Calculated properties

V3HgMg4P16O48 (No. 2); r2SCAN+U; E_f: -2.50 eV per atom